Computed values

Calculations on Hf5CN4 (R-3m, no. 166) with r2SCAN meta-GGA yield a cell volume per atom of 11.8 Å³ per atom.